Calculated properties

Calculations on neutral antisite In on the Al sublattice in rhombohedral InGa₂AlO₆ in R3, #146 (40-atom cell) with PBEsol yield a mean outward NN displacement Δr around the defect of 0.168 Å and a largest host-atom relaxation distance of 0.226 Å.